Computed values

Crystal	Symmetry	Case	Theory	Remark	Fermi contact hyperfine constant of ⁷⁵As [MHz]	⁷⁵As anisotropic hyperfine constant b (A∥ = a + 2b) [MHz]
GaN	-	As_N-Mg_Ga complex, charge 0, spin 1/2, about C3v symmetry, nucleus: As with 3 Ga at 2.28 to 2.29 Å and 1 Mg at 2.52 Å, part of the defect and with the most spin	PBEsol on HSE06 geometries	the isotropic part lacks core polarization; in a test radical the isotropic part was over 25% off the all-electron value	109	170
zinc-blende GaAs	F-43m	N on As's site next to O on As's site, charge 0, spin 1/2, about Cs symmetry, nucleus: As with 4 Ga at 2.45 to 2.48 Å, 5.65 Å from the atom with the most spin	DD-PBE0 on HSE06 geometries	this charge is never the stable one; the isotropic part lacks core polarization	29.2	5.87
c-In₂O₃	-	As_O defect, charge +2, spin 1/2, about C1 symmetry, nucleus: As with 1 O at 1.79 Å and 3 In at 2.43 to 2.76 Å, part of the defect and with the most spin	PBEsol on HSE06 geometries	this charge is never the stable one; the isotropic part lacks core polarization; in a test radical the isotropic part was over 25% off the all-electron value	-20.6	195
Si	-	As_Si-Se_Si complex, charge 0, spin 1/2, about C3v symmetry, nucleus: As with 3 Si at 2.38 Å, part of the defect, 4.05 Å from the atom with the most spin	r2SCAN on HSE06 geometries	probably depends on the cell's size; rough, as it's sensitive to the k-mesh; the isotropic part lacks core polarization; in a test radical the isotropic part was over 25% off the all-electron value	69.7	0.78